First-principles data

Task: estimate the DFT-PBEsol result for silicon at the aluminum position (site 4 of 6) in Al₃AsSb₂ in Pm, No. 6 (1 in every 12 substituted).
Answer: calculated gap between filled and empty levels 0.000 eV

Q: What does optB88-vdW give for the (001) face of strontium mononitride (SrN) in C2/m, No. 12 (19.9 Å thin film)?
A: The calculated band gap is 0.00 eV.

Task: estimate the HLE17 result for the (010) face of cadmium(II) telluride (CdTe) in Pbca, No. 61 (4.6 Å thin film).
Answer: calculated band gap 2.67 eV
Measurements on bulk CdTe (phase not stated) find a band gap of 1.5 eV (bulk crystal).

Q: What does r²SCAN+rVV10 give for Li substituting for Cu in Cu6MnO8 in I4/mmm (1 in 12) (remark: doubtful: the run may have ended in a false, metastable or unconverged electronic or spin state)?
A: The density of states within about 0.4 eV of the Fermi level is 0.334 states/eV per atom, the spin polarisation near the Fermi level is 15.67 % and the net spin moment of the cell is 10.43 μB.

Q: What does r²SCAN+D3(BJ) give for a neutral vacant aluminum site (site 3 of 3) in In₄Al₃P₅Sb₂ in Cm, No. 8 (supercell of 42 atoms) (remark: doubtful)?
A: The net spin moment of the cell is 0.370 μB and the largest spin moment on one atom is 0.073 μB.

Q: What does SOGGA give for the (110) face of Sc₃AuGa₂ in P4/mmm, No. 123 (7.2 Å thin film)?
A: The work function is 3.92 eV.

Q: What does BEEF-vdW give for the (101) face of Mg₄AgGa₅ in P4/mmm, No. 123 (11.9 Å thin film) (remark: doubtful: the cells may differ in a second way, such as a distortion that only some of them made, so their differences needn't come from the stated change)?
A: The work function is 3.88 eV.

Task: estimate the DFT-PBEsol result for V₄Cr₃Mo₂ in Cm, No. 8.
Answer: volume 12.8 Å³ per atom